Calculated properties

A Ga atom (bonded to 4 O; 3.48 Å from the defect) at interstitial H (charge -1; as a hydroxyl; nearest metals Zn at 2.3 Å, In at 2.5 Å, In at 2.6 Å, In at 3.0 Å and Ga at 3.5 Å) in amorphous InGaZnO4 of low density (5.53 g/cm³) was studied in DFT (r2SCAN) (remark: such values missed their lab check; a learned potential made the glass; metals trap two of the electrons, and in HSE06 such forms are almost never as stable as charge +1; includes a lasting rearrangement of the glass), where its quadrupole coupling C_Q of ⁷¹Ga equals -23.1 MHz and its field-gradient asymmetry η equals 0.65.
An N atom (in C4H13N2Sn; bonded to 2 C and Sn; accepting an H bond from O; one of 2 alike) of the adsorbed product of the step O-Sn(NMe2)3* → O-SnH(NMe2)2* + MeN=CH2 (earlier: Sn(NMe2)4 binds at O-H and loses NMe2 as HNMe2) on α-cristobalite SiO2(101) with 4.9 single silanols per nm² (coverage 0.61 per nm²) was studied in r2SCAN ΔSCF on r2SCAN+rVV10 geometries (remark: its lab check passed, but had no case like this; the product may have lower forms), where its core-level N 1s binding energy (from the vacuum level of the adsorbate-free surface, calibrated to one measured line) equals 404.49 eV.
An unsupported Ø 1 nm nanowire with [110] axial orientation, made of cubic CoSi (P2_13, no. 198) (46 atoms per unit cell, composition Co23Si23, T = 300 K, transport along the wire axis) was studied in PBEsol on rescaled r2SCAN geometries (remark: not checked against measurements; another spin state competes), where its ballistic conductance equals 1.87 G₀, its ballistic conductance per cross-sectional area equals 0.185 ×10¹⁵ S/m², its ratio to the bulk's ballistic conductance per area equals 2.43, its ratio to the bulk's conductivity (at the same constant relaxation time) equals 1.08 and its share of the ballistic conductance in the majority spin channel equals 48 %.
the gas-phase reaction TaCl(OH)4 → Ta(OH)4 + Cl was studied in CCSD(T)//PBE0-D3(BJ), where its bond dissociation enthalpy at 298 K equals 434.9 kJ/mol.
the reaction of HF with the Si native oxide cluster model Si(OSiH3)3-H in water, breaking the Si–H bond (explicit solvation by 3 further H2O, 1 mol dm⁻³ etchant, by an associative mechanism) was studied in PBE0-D3(BJ)/SMD//B3LYP-D4 (remark: this method missed its lab check; the change with temperature is unreliable), where its log10 of the Eyring rate per bond in s⁻¹ (80 °C, 1 mol/L of etchant) equals -0.5.
Within ωB97M-V//ωB97X-D3(BJ), gaseous PF3 (name: phosphorus trifluoride) is found to have a vertical ionization energy of 12.18 eV.
Within RPBE + dilute-defect thermodynamics with r2SCAN vibrations, a Si interstitial in hexagonal Ti5Si3 (P6_3/mcm, no. 193) (most stable open-site configuration found, dumbbells excluded) (remark: not checked against measurements) is found to have a log10 of the equilibrium concentration per lattice site at 400 °C (stoichiometric crystal) of -10.6, a log10 of the equilibrium concentration per lattice site at 400 °C (0.2 at.% excess Si) of -2.5 and a log10 of the equilibrium concentration per lattice site at 400 °C (0.2 at.% excess Ti) of -15.7.
Within ωB97M(2)//PBE0-D3(BJ), the gas-phase reaction cyclo[CH(SiI3)CHCHCHCH] → cyclo[CHCHCHCHCHI] + SiI2 (remark: the same calculation in ωB97M-V missed its lab check on main-group barriers; the saddle lies below the separated products) is found to have an activation enthalpy at 298 K (one step) of 262.8 kJ/mol.
Within r2SCAN+rVV10, the reaction Si-H + H2 → Si-H + H2 of one molecule with one Si-H bond in hydrogenated amorphous silicon nitride (SiN:H) with 20% H (modelled as Si44N62H26) (mean over 3 typical bonds) (remark: barely checked against measurements; the glass is a bond-switching model; probably about 0.2 eV too low, to judge by coupled cluster on molecules; at some sites a higher saddle may lie on the way) is found to have a transition-state energy (relative to the free gas and the empty glass) of 2.60 eV and an activation barrier (from the molecule's lowest state beside the bond) of 2.46 eV.
Within hybrid DFT (HSE06), the H–F complex (H_i–F_i) in monoclinic HfO2 (P2_1/c, no. 14) (charge +1, spin 1/2, about C1 symmetry, nucleus: Hf with 7 O at 2.05 to 2.32 Å and 1 F at 2.22 Å, 2.21 Å from the atom with the most spin) is found to have a net spin on the atom (in its Voronoi cell) of -0.003 electrons and a net d spin on the atom (in its PAW sphere) of -0.003 electrons.
zincblende Al0.83Sc0.17N with 8.33% La cation substitution (zero stress, one Al36Sc8La4N48 special quasirandom structure (SQS)) was studied in r2SCAN+rVV10 (remark: not checked against measurements), where its lattice constant a equals 4.543 Å.
An O interstitial defect in cubic AlRu (Pm-3m, no. 221) (most favorable position, O surrounded by 2 Al and 4 Ru atoms, with respect to O in gaseous O2) was studied in PBEsol on rescaled r2SCAN geometries (remark: not checked against measurements), where its solution energy (without zero-point energy) equals -0.78 eV and its solution energy (with zero-point energy from r2SCAN) equals -0.74 eV.
epsilon1-Cu3Ge (Pmmn) (r2SCAN structure, axes a < c < b) was studied in DFT-PBEsol, where its ballistic conductance per area (across the (111) plane) equals 0.788 ×10¹⁵ S/m².
The reaction O-H* + MoO2Cl2 → O-MoO2Cl* + HCl (first ligand exchange) on hydroxylated bixbyite In2O3(111) with 3.4 bridging OH/nm² (1.78 nm² slab cell) was studied in transition-state theory on r2SCAN+rVV10 (remark: this method missed its lab check on barriers; a more strongly bound state lies off this path; the products lie above the transition state), where its log10 of the rate constant of crossing the barrier in s⁻¹ (from the adsorbed state, 100 °C) equals 4.6, its log10 of the rate constant of crossing the barrier in s⁻¹ (from the adsorbed state, 200 °C) equals 6.3, its log10 of the rate constant of crossing the barrier in s⁻¹ (from the adsorbed state, 300 °C) equals 7.5 and its log10 of the rate constant of crossing the barrier in s⁻¹ (from the adsorbed state, 400 °C) equals 8.3.
the gas-phase insertion TiCl4 + SiH2 → Ti(SiH2Cl)Cl3 was studied in ωB97X-D3(BJ), where its reaction entropy at 298 K and 1 bar equals -132.6 J/(mol K) and its zero-point contribution to the reaction enthalpy equals 15.1 kJ/mol.
Within PBEsol ΔSCF on r2SCAN+rVV10 geometries, a surface Si atom (bonded to 3 Si, and to N of the adsorbate; 0.3 Å below the adsorbate-free surface's top heavy atom; one of 2 alike) beside reacted Ta(NMe2)5 (split into C6H18N3Ta (on Si) and 2 × C2H6N (on Si)) on clean Si(100)-p(2×2) surface with asymmetric dimers (adsorption density 0.85 nm⁻²) (remark: its lab check passed, but had no case like this; other products may be lower) is found to have a core-level Si 2p3/2 binding energy (from the vacuum level of the adsorbate-free surface, calibrated to one measured line) of 104.81 eV and a core-level Si 2p3/2 binding-energy shift (relative to the substrate's own line) of 0.47 eV.
Within B2GP-PLYP-D3(BJ)//ωB97X-D3(BJ), the reaction HNiPr2(g) + e⁻ → CH3CHNHCH(CH3)2⁻(g) + CH3(g) (parent molecule: diisopropylamine) (remark: not checked against measurements) is found to have a thermochemical threshold energy at 0 K of 3.76 eV.
Within r2SCAN+rVV10, an isolated Ir atom on unsupported graphene with a carbon divacancy (remark: not checked against measurements; leaving the opening costs more) is found to have a barrier to pass through the sheet from where it lands of 0.74 eV.
Within detailed balance with unit sticking on optB88-vdW//rev-vdW-DF2, CH3CN adsorbed on the Co(0001) surface (remark: the same calculation in rev-vdW-DF2 missed its lab check on binding energies) is found to have a log10 of the desorption rate constant in s⁻¹ (200 °C) of -0.2, a log10 of the desorption rate constant in s⁻¹ (300 °C) of 2.8 and a log10 of the desorption rate constant in s⁻¹ (400 °C) of 4.8.
Within rev-vdW-DF2, substitutional Cu at the Nb site 3.3 Å below the Si-terminated NbSi2(10-12) surface (remark: this method missed its lab check on pure metals) is found to have a substitution energy (Cu taken from solid Cu, Nb returned to solid Nb) of 2.74 eV and a segregation energy (from the like site 4.1 Å deep, negative if this site is favored) of -0.57 eV.
The reaction Cl* + H* → HCl(g) (recombinative desorption) at neighbouring atoms of two dimers in one row (Ge-Cl and Ge-H) on otherwise clean Ge(001)-2×1 in which one B atom replaces the first atom's dimer partner (2.56 nm² slab cell) was studied in r2SCAN+rVV10 (remark: not checked against measurements), where its reaction energy (to the separated products) equals 1.80 eV, its reaction energy (to the adsorbed products, before desorption) equals 1.56 eV and its desorption energy of the gaseous product equals 0.24 eV.
Ti incorporated on the Si sublattice in orthorhombic NiSi (Pnma, no. 62) (rich limits from the elemental reference phases or the onset of spontaneous vacancy formation, neglecting secondary compound phases) was studied in optB86b-vdW on r2SCAN geometries (remark: not checked against measurements), where its solution energy (Ni-rich, Ti from bulk Ti) equals -0.43 eV and its solution energy (Si-rich, Ti from bulk Ti) equals 0.55 eV.
Within ωB97M-V//ωB97X-D3(BJ), the gas-phase dissociation SiF2(NEt2)⁺ → SiF2⁺ + NEt2 (remark: not checked against measurements) is found to have a dissociation energy at 0 K of 5.77 eV.
One Cl2 molecule in amorphous SiCN:H with a hydrogen content of 39 at.% (simulation cell Si36N22C28H54) (min.-energy site, 1 cell, d(center–nearest atom) = 1.72 Å in pristine glass, min. contact d(Cl···N) = 2.32 Å) was studied in PBE0-D3(BJ) on r2SCAN+rVV10 geometries (remark: not checked against measurements; the glass is a bond-switching model; for the intact gas, which may also react with the glass), where its solution energy (from the free gas, negative if bound) equals -0.30 eV.
An O atom (neighbours Ga at 1.92 Å (which has 4 O), In at 2.16 Å (5 O), In at 2.17 Å (6 O), In at 2.31 Å (5 O); 1.73 Å from the defect) at an O vacancy holding one H (charge -1; as H on metal; the missing O was bonded to 2 In and 2 Ga; nearest metals In at 2.0 Å, In at 2.3 Å, Ga at 2.3 Å, Ga at 2.3 Å and In at 2.9 Å) in a-InGaZnO (In:Ga:Zn = 3:2:1) was studied in LAK ΔSCF on r2SCAN geometries (remark: not checked against measurements; a learned potential made the glass; it may ionize in a larger cell; metals trap two of the electrons, and in HSE06 such forms are almost never as stable as charge +1; without the cell's charged background, about 0.2 eV higher per unit of positive charge), where its core-level O 1s binding-energy shift (relative to its element's mean in the defect-free film) equals -0.23 eV.
Within r2SCAN ΔSCF on r2SCAN+rVV10 geometries, a C atom (bonded to H and 2 C, and to Mo of the surface) of intact adsorbed (benzene)(1,3-cyclohexadiene)ruthenium on pristine Mo(110) (adsorption density 0.89 nm⁻²) (remark: not checked against measurements; partly dissociated, with a bond stretched by over 18%) is found to have a core-level C 1s binding-energy shift (relative to C bonded to H, 2 C and Ru in gaseous Ru(C6H6)(chd), 1.42, 1.42 and 2.21 Å from its heavy neighbours, after adding the adsorbate-free surface's work function) of -2.13 eV, an initial-state part of the C 1s shift (relative to C bonded to H, 2 C and Ru in gaseous Ru(C6H6)(chd), 1.42, 1.42 and 2.21 Å from its heavy neighbours, after adding the adsorbate-free surface's work function) of 0.29 eV and a final-state (screening) part of the C 1s shift (relative to C bonded to H, 2 C and Ru in gaseous Ru(C6H6)(chd), 1.42, 1.42 and 2.21 Å from its heavy neighbours, after adding the adsorbate-free surface's work function) of -2.42 eV.
Within DD-PBE0 on HSE06 geometries, the vacancy–Al complex (Vac_O–Al_Zr) in monoclinic ZrHfO4 (Pc, no. 7) (polar orthorhombic phase, Hf and Zr in alternate (001) planes, charge +2, spin 1/2, on the O site with 2 Hf and 2 Zr at a mean 2.19 Å, about C1 symmetry, nucleus: Hf with 7 O at 2.02 to 2.34 Å, 2.34 Å from the atom with the most spin) (remark: the isotropic part lacks core polarization) is found to have an isotropic ¹⁷⁷Hf hyperfine coupling a of -7.28 MHz and an axial ¹⁷⁷Hf hyperfine coupling b (A∥ = a + 2b) of 0.27 MHz.
The reaction SiH4(g) → SiH3* + H* (dissociative adsorption; SiH3 goes to the Al atom and H to the N atom) at two top atoms that surface each other across a trough (bare Al and bare N) on clean AlN (10-10) (1.23 nm² slab cell) was studied in RPBE//r2SCAN+rVV10 (remark: not checked against measurements), where its adsorption energy before reaction (negative if bound) equals -0.03 eV and its reaction energy (from the separated reactants to the product) equals -1.03 eV.
Within RPBE, an isolated Ru adatom on Cu(111) with 25% Ga in the top layer (remark: not checked against measurements; the added element's arrangement is assumed) is found to have a hopping diffusion barrier in the easiest direction of 0.106 eV and a barrier for exchange with a surface atom of 0.456 eV.
a free-standing (100) slab of tetragonal (P42/nmc) ZrO2 with 8 cation layers (Miller indices based on a 3.6 × 3.6 × 5.2 Å unit cell, replacement of 3 O with 2 N, 1 such per 37 Å² cell on each surface) was studied in r2SCAN+rVV10 (remark: not checked against measurements; it may have no barrier to the lower form; only metastable), where its mean cation Bader charge in cation layer 1 (counted from the surface, mean of both faces) equals 2.49 e, its mean cation Bader charge in cation layer 2 (counted from the surface, mean of both faces) equals 2.55 e, its mean cation Bader charge in cation layer 3 (counted from the surface, mean of both faces) equals 2.66 e and its mean cation Bader charge in cation layer 4 (counted from the surface, mean of both faces) equals 2.69 e.
gaseous IrCp(CO)(CNMe)⁺ (doublet, cation of: carbonyl(cyclopentadienyl)(methyl isocyanide)iridium) was studied in ωB97X-D3(BJ), where its Hirshfeld charge on the Ir atom equals 0.19 e, its Hirshfeld charge on the cyclopentadienyl ligand equals 0.38 e, its Hirshfeld charge on the carbonyl ligand equals 0.11 e, its Hirshfeld charge on the methyl isocyanide ligand equals 0.33 e, its Hirshfeld spin population on the Ir atom equals 0.55 and its Hirshfeld spin population on the cyclopentadienyl ligand equals 0.27.
Si-doped monoclinic HfO2 (P21/c) with 6.25% of cation sites doped and uncompensated O vacancies on 3.12% of O sites (zero stress, one Hf30Si2O62 special quasirandom structure (SQS)) was studied in DFT (LDA) (remark: not checked against measurements), where its computed band gap (counting any defect levels) equals 2.1 eV.